Simulation summary

* thermal ALD of molybdenum films on the Mo(110) substrate by sequential exposures to [Mo(acac)3] and SiH4, doses: 10 Pa for 2 s then 100 Pa for 10 s, with 5 s purges, acac: acetylacetonate: a mean-field microkinetic model on RPBE//rev-vdW-DF2 (worse than guessing on published processes) (remark: this model missed its lab check; the precursor already loosens a ligand as it lands; the model has no sink for the precursor's carbon, so any that stays limits growth; no growth of Mo, with solid Si favoured; that may be false, as this functional puts deposition too far uphill) net number of Mo atoms deposited per unit area per cycle at 100 °C 0.00 atoms/nm², net number of Mo atoms deposited per unit area per cycle at 200 °C 0.00 atoms/nm², net number of Mo atoms deposited per unit area per cycle at 300 °C 0.00 atoms/nm², net number of Mo atoms deposited per unit area per cycle at 400 °C 0.00 atoms/nm²